Simulation summary

* bare W(110), reaction WCl5 → WCl4* + Cl*, 1.13 nm² cell, gas at 10 Pa: transition-state theory on optB88-vdW//r²SCAN+rVV10 (remark: r2SCAN+rVV10 missed its lab check on sticking probabilities; a lower, reacted state exists; an upper limit; no saddle was found) log10 of the reaction probability per collision (250 °C) 0.0
* decomposition of chemisorbed or physisorbed CCNH to surface-bound CCN and H on Ni/Si-terminated NiSi(111): rev-vdW-DF2 (remark: not checked against measurements) reaction energy (each species adsorbed separately) -0.13 eV
* 4H-polytype SiC, (0001) surface with bilayer steps, remaining dangling bonds terminated by H, reaction N2(g) → N2* (addition to dangling bonds; one N atom bonds to each site) at two neighbouring atoms of a step's edge (bare C and bare C), 2.62 nm² cell: r²SCAN+rVV10 length of the new N-C bond in the product (shorter of two) 1.54 Å, length of the new N-C bond in the product (longer of two) 1.54 Å
* HfTe3 (P21/m), r2SCAN structure, axes b < a < c: PBEsol + Boltzmann transport with a constant relaxation time (remark: the same calculation in r2SCAN missed its lab check on Hall coefficients for a constant mean free path; without dispersion, so weakly bound layers or chains may lie too far apart; so anisotropic that a polycrystal's value can lie far from the mean; numerically unsure, as it hardly conducts in one direction) ordinary weak-field Hall coefficient at 295 K (negative if electron-like) (averaged over directions) -6.60 ×10⁻¹⁰ m³/C
* adsorbed O atom on Ir(111) in the presence of preadsorbed ethylcyclopentadienyl (1.2 nm⁻²), 1.61 nm² cell: r²SCAN+rVV10//rev-vdW-DF2 (remark: the same calculation in rev-vdW-DF2 missed its lab check on clean surfaces) formation energy (against H2O(g) and H2(g)) 0.45 eV
* (2×1)-reconstructed Si(100) carrying one H on every dimer atom, etch step (*Ge)2(*SiH)SiH + H2O2(g) → (*Ge)(*SiH)SiH(OH) + *Ge(OH) (H2O2 breaking the Si-Ge back bond; Ge in place of two of the site's Si neighbours), 1.18 nm² cell: r²SCAN+rVV10 (remark: not checked against measurements) adsorption energy before reaction (negative if bound) -0.31 eV, reaction energy (from the separated reactants to the product) -3.49 eV, reaction energy (from the separated reactants to the product, at the best site found) -3.73 eV
* a-InGaZnO4, In atom (neighbours O at 2.05, 2.06, 2.06 and 2.07 Å; H at 1.98 Å; nearest metal Zn at 2.98 Å; 1.98 Å from the defect) at interstitial H (charge 0; as H on metal; nearest metals Zn at 1.6 Å, In at 2.0 Å, Zn at 2.5 Å, Zn at 2.7 Å and Ga at 3.0 Å): DFT-r2SCAN (remark: a learned potential made the glass; the structure isn't a minimum in HSE06; this method's Ga and In couplings were 30 to 70% too small in two measured radicals; the isotropic part lacks core polarization; this form is never the stable one in HSE06) isotropic ¹¹⁵In hyperfine coupling -217 MHz, principal ¹¹⁵In hyperfine value (smallest in size) -198 MHz, principal ¹¹⁵In hyperfine value (middle in size) -221 MHz, principal ¹¹⁵In hyperfine value (largest in size) -234 MHz
* pristine TiN(100), tetrakis(dimethylamido)zirconium adsorbed on a full inhibitor layer of bis(dimethylamino)dimethylsilane (bound by SiMe2(NMe2)2 → SiC4H12N* + C2H6N*; 1.1 per nm²), 1.78 nm² cell: rev-vdW-DF2//r²SCAN+rVV10 (remark: not checked against measurements) molecular adsorption energy (negative if bound) -0.69 eV
* amorphous oxide with a metal composition of In:Ga:Zn = 3:1:2, Zn atom (bonded to 4 O; 2.48 Å from the defect) at interstitial H (charge -1; as a hydroxyl; nearest metals Zn at 2.3 Å, Zn at 2.5 Å, In at 2.6 Å, In at 2.6 Å and In at 2.9 Å): HSE06 on r²SCAN geometries (remark: such values missed their lab check; a learned potential made the glass; it may ionize in a larger cell; metals trap two of the electrons, and in HSE06 such forms are almost never as stable as charge +1) quadrupole coupling C_Q of ⁶⁷Zn -19.3 MHz
* La–Ge co-doped polar o-phase Hf0.5Zr0.5O2 (Pca2_1) with La on 6.25% and Ge on 3.12% of cation sites, compensated by vacancies on 1.56% of O sites, stress-free, one quasi-random Zr15Hf14La2GeO63 cell, lowest unconstrained path found for polarization reversal in 32 formula units: HSE06 on r²SCAN+rVV10 geometries theoretical band gap (at the transition state) 5.44 eV
* alpha-Ge, B-H pair (B(Ge)–H(i)), in its lowest form at each charge: DD-r²SCAN relaxation volume (charge 0) -9.8 Å³, slope of the formation energy with tensile biaxial strain in the (001) plane (charge 0) 59 meV/%, slope of the formation energy with tensile strain under uniaxial stress along [110] (charge 0, minimum over orientations) 10 meV/%, slope of the formation energy with tensile strain under uniaxial stress along [110] (charge 0, maximum over orientations) 47 meV/%
* amorphous oxide with a metal composition of In:Ga:Zn = 3:1:1, O atom (bonded to 4 In; 3.87 Å from the defect) at an O vacancy (charge 0; the missing O was bonded to 3 In and 1 Ga; nearest metals In at 2.1 Å, In at 2.1 Å, Ga at 2.2 Å, In at 2.4 Å and In at 2.6 Å): LAK on r²SCAN geometries (remark: such values missed their lab check; a learned potential made the glass; it may ionize in a larger cell) quadrupole coupling C_Q of ¹⁷O -2.18 MHz